Simulation summary

r2SCAN run on cubic TaFe₄Al (F-43m, no. 216) finished: V_zz at the Ta nucleus = 0.00 ×10²¹ V/m², V_zz at the Fe nucleus = -7.80 ×10²¹ V/m², asymmetry parameter of the electric field gradient at Fe = 0.00, V_zz at the Al nucleus = 0.00 ×10²¹ V/m²